{"formula": "amorphous HfO2 between TaN(001) electrodes with 4.8 more O per nm²", "case": "O atom (bonded to 2 Hf at 2.01 to 2.10 Å and 1 Ta at 2.38 Å; 1.8 Å from the defect's centre; 2.2 Å into the amorphous HfO2 from the electrode's outer plane) at an O vacancy (3.8 Å into the amorphous HfO2 from the electrode's outer plane) in a stack", "xc": "r2SCAN ΔSCF", "remark": "atoms' shifts narrowly missed their lab check; one small model of the interface; the stack has a lower, rebuilt form", "core-level O 1s binding-energy shift (relative to the same atom without the defect) [eV]": 0.84}
{"formula": "sinoite (Si2ON2)", "case": "Nb substitutional on Si (Nb_Si)", "xc": "DD-RSH-CAM", "distance from the Nb atom to its nearest neighbour, O (charge +1) [Å]": 1.82, "displacement of the Nb atom from the lattice site (charge +1) [Å]": 0.11, "distance from the Nb atom to its nearest neighbour, O (charge 0) [Å]": 1.86, "displacement of the Nb atom from the lattice site (charge 0) [Å]": 0.20, "distance from the Nb atom to its nearest neighbour, O (charge -1) [Å]": 1.91, "displacement of the Nb atom from the lattice site (charge -1) [Å]": 0.30}
{"formula": "AlCl3 adsorbate on the Al/Rh-terminated RhAl(110) facet", "xc": "r2SCAN+rVV10//rev-vdW-DF2", "remark": "the same calculation in rev-vdW-DF2 missed its lab check", "adsorption energy (negative if bound) [eV]": -2.15, "formation energy (against Al(s), HCl(g) and H2(g)) [eV]": -5.27}
{"formula": "SiH3SiH2 adsorbate on the Ni/Si-terminated NiSi(111) facet", "xc": "optB88-vdW//rev-vdW-DF2", "remark": "the same calculation in rev-vdW-DF2 missed its lab check", "formation energy (against SiH4(g) and H2(g)) [eV]": -1.01}
{"formula": "gaseous BMe(NH2)", "case": "name: amido(methyl)boron", "xc": "r2SCAN-D4//ωB97X-D3(BJ)", "remark": "not checked against measurements", "vertical ionization energy [eV]": 7.58, "adiabatic ionization energy [eV]": 6.20}
{"formula": "gaseous Si(O)H2", "case": "name: dihydridooxosilicon", "xc": "PBE0-D3(BJ)//ωB97X-D3(BJ)", "remark": "the ion is at best metastable", "adiabatic ionization energy [eV]": 10.37}
{"formula": "wurtzite ZnO", "sg": "P63mc, No. 186", "case": "complex formed by a Mg substitutional on Zn and the Zn vacancy (Mg_Zn–V_Zn), Q = -1, S = 1/2, point group ~Cs", "xc": "PBEsol on HSE06 geometries", "net spin on all the Mg atoms [electrons]": 0.00, "net spin on all the O atoms [electrons]": 0.87, "net spin on all the Zn atoms [electrons]": 0.13}
{"formula": "substitutional Cu at the Co site 3.0 Å below the Co/Si-terminated CoSi(100) surface", "xc": "r2SCAN+rVV10 on rescaled rev-vdW-DF2 geometries", "remark": "the same calculation in rev-vdW-DF2 missed its lab check on pure metals; the slab may have a lower magnetic state; the clean slab may be magnetic", "substitution energy (Cu taken from solid Cu, Co returned to ferromagnetic solid Co) [eV]": 0.95}
{"formula": "reaction AlH2(hfac)* → AlH(hfac)* + H* on Ru(0001)", "case": "hfac: hexafluoroacetylacetonate", "xc": "optB88-vdW//rev-vdW-DF2", "remark": "the same calculation in rev-vdW-DF2 missed its lab check", "activation barrier from the adsorbed reactant [eV]": 0.00, "energy of the transition state relative to the gas-phase reactant [eV]": -3.70}
{"formula": "dissociative ionization of gas-phase FeOCl2 by electron impact to give FeCl2⁺ + O + 2e⁻", "xc": "r2SCAN-D4//ωB97X-D3(BJ)", "remark": "not checked against measurements; the double hybrid and the other functionals disagree", "thermochemical threshold energy at 0 K [eV]": 12.85}
{"formula": "amorphous Al2O3 with 7.2 OH per nm²", "case": "reaction Hf(MeCp)2Me2 → Hf(MeCp)2Me* + Me* (Hf(MeCp)2Me2 = dimethylbis(methylcyclopentadienyl)hafnium), 2.22 nm² cell", "xc": "rev-vdW-DF2//r2SCAN+rVV10", "remark": "not checked against measurements; one patch of a glass that a learned potential made; the slab has a lower form", "reaction energy (from the separated reactants to the adsorbed products, with the surface annealed) [eV]": -0.23}
{"formula": "β-Si3N4(0001) surface bearing 6.0 NH2 and 6.0 NH per nm², with adsorbed HBr", "case": "associative (non-dissociative) adsorption at 0.67 nm⁻²", "xc": "rev-vdW-DF2//r2SCAN+rVV10", "remark": "not checked against measurements; at best metastable, as a reacted form is lower in r2SCAN+rVV10", "adsorption energy (negative if bound) [eV]": -0.17}